First-principles data

Compound & Space group & Functional & Highest long-lived on-site d-electron moment in the paramagnetic (PM) phase [μ_B] & Largest equal-time local magnetic moment of any d shell [μ_B] \\
\hline
MnCoGe & P-62m & PBEsol+DMFT & 3.031 & 3.289 \\